cubic CuNi$_{2}$O$_{4}$ [Fd$\bar{3}$m, cubic], under biaxial strain of +1.6% in the (001) plane | PBEsol | net magnetization: 0.09 Bohr magnetons per atom